{"formula": "Be/Hf co-doped rocksalt GaN with 16.7% Be and 16.7% Hf on the cation sites", "case": "stress-free, one quasi-random Ga32Be8Hf8N48 cell", "xc": "r2SCAN+rVV10", "effective coordination number of Ga": 5.5, "mean bond length of Ga [Å]": 2.098, "effective coordination number of Hf": 5.7, "mean bond length of Hf [Å]": 2.167, "effective coordination number of Be": 3.0, "mean bond length of Be [Å]": 1.706}
{"formula": "Ge substituting for Mo in amorphous MoN", "case": "mean over sites", "xc": "PBEsol on r2SCAN geometries", "remark": "not checked against measurements; a learned potential made the glass; other atoms move most in some hops; some hops end in hardly any well; sites were chosen for an easy hop of the host's atom", "barrier to hop into a neighbouring Mo vacancy [eV]": 0.56, "activation energy of the vacancy hop relative to Mo's own (barrier difference less binding) [eV]": -1.37}
{"formula": "Ga-Zn-O in the amorphous phase (Ga:Zn at. ratio 2:1)", "case": "Ga atom (neighbours O at 1.82, 1.85, 1.89 and 1.92 Å; nearest metal Zn at 2.63 Å; 2.88 Å from the defect) at interstitial H (charge +1; as a hydroxyl; nearest metals Ga at 2.4 Å, Ga at 2.4 Å, Ga at 2.6 Å, Ga at 2.9 Å and Ga at 2.9 Å)", "xc": "r2SCAN ΔSCF", "remark": "not checked against measurements; a learned potential made the glass; includes a lasting rearrangement of the glass; without the cell's charged background, about 0.2 eV higher per unit of positive charge", "core-level Ga 2p binding-energy shift (relative to its element's mean in the defect-free film) [eV]": 0.22}
{"formula": "first transition state in the aqueous cleavage of the Si-N bond of SiCl(OH)2-NHSiH3 (a cluster model of nitride with leftover Cl) by HF2⁻ with NH4⁺", "case": "3 further explicit waters, etchant at 1 mol/L, its parts already together, associative path; at this point: Si-F forms and H transfer", "xc": "ωB97M-V/SMD//B3LYP-D4", "Si-N Wiberg bond order (bond to the leaving group)": 0.81, "intrinsic atomic orbital charge on the central Si [e]": 1.72, "intrinsic atomic orbital charge on the leaving N [e]": -1.19, "Si-F Wiberg bond order (forming bond)": 0.13}
{"formula": "hydroxylated (101) face of α-cristobalite SiO2 with 4.9 OH nm⁻² present as single silanols", "case": "band of the bend of CH bonded to two C and Ru (the 3rd highest in wavenumber of 3 such; 5 modes per cell) at the reacting site before the step O-Ru(EtCp)* + N2H4 → O-Ru(NHNH2)* + EtCpH (earlier: Ru(EtCp)(dmpd) binds at O-H and loses dmpd as Hdmpd; dmpd = 2,4-dimethylpentadienyl), 1.6 nm² cell", "xc": "r2SCAN+rVV10", "remark": "such values missed their lab check in r2SCAN+rVV10", "harmonic wavenumber (intensity-weighted mean) [cm-1]": 855, "harmonic wavenumber with D in place of H [cm-1]": 666}
{"formula": "cubic ZnS (F-43m) with In on 3.12% of the Zn sites (8.0×10²⁰ cm⁻³)", "case": "periodic array of neutral dopants, at the undoped r2SCAN lattice, no spin-orbit coupling", "xc": "r2SCAN", "remark": "not checked against measurements; its carriers are neither clearly free nor bound", "band velocity relative to the undoped band's (corrected for the array's band folding, conduction band, at the level that one electron per dopant would reach)": 0.94, "spectral weight kept by the unfolded band (conduction band, at the level that one electron per dopant would reach) [%]": 78, "share of the band on In (conduction band, at the level that one electron per dopant would reach) [%]": 3.0, "share of the band on the replaced atom before doping (conduction band, at the level that one electron per dopant would reach) [%]": 1.4}
{"formula": "4H-silicon carbide", "sg": "P6_3mc, no. 186", "case": "substitutional beryllium impurity at the silicon site neighboring a substitutional chlorine impurity at the carbon site, 4H polytype, charge 0, spin 1/2, on the hexagonal site of C and the quasi-cubic site of Si, about C1 symmetry", "xc": "HSE06", "net spin on all the Be atoms [electrons]": 0.00, "net spin on all the C atoms [electrons]": 0.28, "net spin on all the Cl atoms [electrons]": 0.02, "net spin on all the Si atoms [electrons]": 0.70}
{"formula": "wurtzite GaN", "sg": "P63mc", "case": "Sn on Ga's site next to interstitial H, charge +1, spin 1/2, about Cs symmetry, nucleus: Sn with 3 N at 2.07 to 2.08 Å, part of the defect and with the most spin", "xc": "HSE06", "remark": "this charge is never the stable one; the isotropic part lacks core polarization", "principal ¹¹⁹Sn hyperfine value (smallest in size) [MHz]": -10665, "principal ¹¹⁹Sn hyperfine value (middle in size) [MHz]": -10676, "principal ¹¹⁹Sn hyperfine value (largest in size) [MHz]": -11570}
{"formula": "gas-phase formation of PtF5I and HF from PtF6 and HI by protonolysis", "xc": "ωB97X-D3(BJ)", "Pt-I distance (new bond in the first product) [Å]": 2.60, "Pt-I Mayer bond order (new bond in the first product)": 0.60, "Hirshfeld charge on the Pt in the first product [e]": 0.81, "H-F distance (new bond in the second product) [Å]": 0.93, "H-F Mayer bond order (new bond in the second product)": 0.97}
{"formula": "the reaction CH2CCH* → CH2CC* + H* on Al/Cu-terminated η2-CuAl(001) (axes b < c < a)", "xc": "harmonic transition-state theory on RPBE//rev-vdW-DF2", "log10 of the forward rate constant in s⁻¹ (200 °C)": 0.7, "log10 of the forward rate constant in s⁻¹ (300 °C)": 2.9, "log10 of the forward rate constant in s⁻¹ (400 °C)": 4.5, "log10 of the backward rate constant in s⁻¹ (300 °C, per site at unit coverages)": 7.4}
{"formula": "monoclinic hafnium oxide", "sg": "P2_1/c, no. 14", "case": "substitutional calcium impurity at the hafnium site neighboring a substitutional nitrogen impurity at the oxygen site, charge -2, spin 1/2, on the O site with 4 Hf at a mean 2.20 Å, about C1 symmetry, nucleus: Hf with 6 O at 2.08 to 2.24 Å and 1 N at 2.19 Å, 2.19 Å from the atom with the most spin", "xc": "PBEsol on HSE06 geometries", "net spin on the atom (in its Voronoi cell) [electrons]": -0.006}
{"formula": "gas-phase formation of Hf(NH2NH)(CH3O)3 and CH3OH from Hf(CH3O)4 and N2H4 by protonolysis", "xc": "ωB97M-V//ωB97X-D3(BJ)", "Eckart tunneling factor at the highest transition state (100 °C)": 1, "Eckart tunneling factor at the highest transition state (200 °C)": 1, "Eckart tunneling factor at the highest transition state (300 °C)": 1, "Eckart tunneling factor at the highest transition state (400 °C)": 1}
{"formula": "rhombohedral LaAlO3", "sg": "R-3c", "case": "Mg on Al's site next to interstitial H, charge 0, C1 symmetry, local vibrational mode: the 3rd highest of 4, a bend or wag of H across its bond to O", "xc": "r2SCAN", "remark": "may depend on the cell's size and k-points", "share of the mode's kinetic energy (on the defect's H)": 0.97, "angle of the motion from the c axis (for the defect's H) [degrees]": 45}
{"formula": "reaction Mo(SiH3)F5(g) + e⁻ → MoF5⁺(g) + SiH3(g) + 2e⁻", "xc": "CCSD(T)//ωB97X-D3(BJ)", "remark": "not checked against measurements; some of this molecule's thresholds have a large triples correction", "thermochemical threshold energy at 0 K [eV]": 11.10}
{"formula": "monoclinic zirconia", "sg": "P2_1/c, no. 14", "case": "substitutional calcium impurity at the zirconium site neighboring a substitutional tantalum impurity at the zirconium site, charge -2, spin 1/2, about C1 symmetry, nucleus: Ta with 7 O at 1.97 to 2.25 Å, part of the defect and with the most spin", "xc": "PBEsol on HSE06 geometries", "remark": "transition-metal guests' couplings missed their lab check; the orbital term is left out, and may be large; the isotropic part lacks core polarization", "axial ¹⁸¹Ta hyperfine coupling b (A∥ = a + 2b) [MHz]": -51.2}
{"formula": "zinc-blende GaP", "sg": "F-43m", "case": "Mg on Ga's site next to Mg on Ga's site, charge -1, spin 1/2, about C2v symmetry, nucleus: P with 2 Ga at 2.30 to 2.31 Å and 2 Mg at 2.49 to 2.50 Å, with the most spin", "xc": "HSE06", "remark": "probably depends on the cell's size", "net spin on the atom (in its Voronoi cell) [electrons]": 0.338, "net s spin on the atom (in its PAW sphere) [electrons]": 0.006, "net p spin on the atom (in its PAW sphere) [electrons]": 0.195, "net d spin on the atom (in its PAW sphere) [electrons]": 0.001}